Y on Hf's site in a stack of monoclinic HfO2(001) between Ti3AlC(001) electrodes, distance 2.9 Å to the electrode's outermost atomic plane, interface 1, bonds to 6 O, 7.5×10¹³ cm⁻² / LAK (remark: one site in one model; only its sign was checked against measurements) / change in the barrier to electrons at the gate electrode (positive when the effective work function goes up) 0.16 eV
La+Ta co-substituted Hf0.5Zr0.5O2 with the tetragonal P42/nmc structure (cation-site fractions: 6.25% La, 6.25% Ta), unstressed, disorder represented by a single Hf14Zr14La2Ta2O64 quasirandom cell / HSE06 (remark: not checked against measurements) / direction-averaged optical permittivity 4.60
third transition state in the aqueous cleavage of the Si-N bond of Si(OH)3-NHSiH3 (a cluster model of silicon nitride) by water (helped by ethylenediamine), 3 further explicit waters, etchant at 1 mol/L, associative path; at this point: Si-N breaks / B3LYP-D4/C-PCM / d(Si–N) for the bond to the leaving group 2.392 angstrom / imaginary frequency magnitude 183 cm⁻¹
H-covered Si0.5Ge0.5(001)-2×1, strained to the lattice of Si (−2.0%), reaction H* + H* → H2(g) (recombinative desorption) at neighbouring atoms of two dimers in one row (Si-H and Si-H), 2.36 nm² cell / HSE06-D3(BJ)//r²SCAN+rVV10 (remark: r2SCAN+rVV10 missed its lab check on barriers; one random arrangement of the alloy) / reaction barrier 2.35 eV / E_a,rev (from adsorbed products) 0.02 eV / overall activation energy, largest rise from any state to a later one, with desorption included 2.39 eV
amorphous Ga2O3, O atom (bonded to 3 Ga; 3.67 Å from the defect) at an O vacancy holding one H (charge +1; as H on metal; the missing O was bonded to 3 Ga; nearest metals Ga at 1.7 Å, Ga at 2.0 Å, Ga at 2.0 Å, Ga at 2.9 Å and Ga at 3.1 Å) / HSE06 on r²SCAN geometries (remark: such values missed their lab check; a learned potential made the glass; the sign means little, as η is near 1) / ¹⁷O C_Q -2.88 MHz
reaction NiCp(NO)(g) + 2 SiH3CH3(g) → NiSi2(s) + 1/3 CpH(g) + 2/3 C2H2(g) + HCN(g) + CO(g) + 10/3 H2(g) + 2 CH3(g) / rev-vdW-DF2 (remark: this method missed its lab check, putting depositions too far uphill) / reaction energy without zero-point or thermal corrections 4.77 eV / reaction free energy at 200 °C with each gas at 1 bar 0.72 eV / reaction free energy at 300 °C with each gas at 1 bar 0.00 eV / reaction free energy at 400 °C with each gas at 1 bar -0.73 eV
polar orthorhombic (space group No. 29) Hf0.5Zr0.5O2 co-substituted with La (6.25% of cation sites) and Sc (6.25% of cation sites) plus compensating O-site vacancies (3.12% of O sites), unstressed, disorder represented by a single Hf14Zr14La2Sc2O62 quasirandom cell / LDA (remark: not checked against measurements; the polar phase is strongly distorted) / direction-averaged optical permittivity 5.24
Si-H cleavage by H2O(l) in SiHF2-H, extra explicit H2O: 3, medium: pure water, mechanism: associative / ωB97M-V/C-PCM//B3LYP-D4 (remark: this method missed its lab check; the change with temperature is unreliable) / log10(k_Eyring/s⁻¹) per bond at 80 °C in pure water 0.5 / log10(k_Eyring/s⁻¹) per bond at 160 °C in pure water 1.4